rev-vdW-DF2//r2SCAN+rVV10 gives the reaction La-O-H* + ZnEt2 → La-O-ZnEt* + C2H6 (next cycle's ligand exchange; following O-H* + LaCp3 → O-La(C5H5)2* + CpH and then O-La(C5H5)2* + H2O → O-La(C5H5)(OH)* + CpH and then O-La(C5H5)(OH)* + H2O → O-La(OH)2* + CpH; the grafted La is bonded to two O and two OH of the surface) on α-cristobalite SiO2(101) surface with 4.9 single silanol groups/nm² (cell area 1.63 nm²) (remark: not checked against measurements; includes a rearrangement of the surface; other bonds change too; the starting surface has a lower form) a reactant adsorption energy (negative if bound) of -1.09 eV.

rev-vdW-DF2//r2SCAN+rVV10 predicts that the etch step (*Ge)2(*GeH)Ge(OH) + HF(g) → (*Ge)(*GeH)GeF(OH) + *GeH (HF breaking the Ge-Ge back bond) on (100)-oriented germanium (2×1 surface, 1 OH + 1 H on each dimer, all OH on one side of the dimer row) (reacting Ge with initial Ge–O 1.80 Å and Ge–Ge 2.44, 2.45, 2.52 Å, 2.44 Å bond cleaved, 1.28 nm² supercell) (remark: not checked against measurements) has a reactant adsorption energy (negative if bound) of -0.79 eV and a ΔE_rxn from isolated reactants to product of -0.04 eV.

RPBE//r2SCAN+rVV10 predicts that the reaction Al-N-H* + BCl3 → Al-N-BCl2* + HCl (next cycle's ligand exchange; following N-H* + AlMe3 → N-AlMe2* + CH4 and then N-AlMe2* + NH3 → N-AlMe(NH2)* + CH4 and then N-AlMe(NH2)* + NH3 → N-Al(NH2)2* + CH4; the grafted Al is bonded to one N and two NH2 of the surface) on β-Si3N4(0001) with respective NH2 and NH surface densities of 6.0 and 6.0 nm⁻² (cell area 1.50 nm²) (remark: not checked against measurements) has a reactant adsorption energy (negative if bound) of -1.20 eV, an energy of reaction ΔEr (reactants and products both separated) of -0.53 eV, a reaction energy from separated reactants to separated products at the most favorable site found of -0.62 eV, a net energy change for adsorption plus surface reaction, starting from separated reactants and excluding product desorption of -0.42 eV and an E_des of the gas-phase product of -0.10 eV.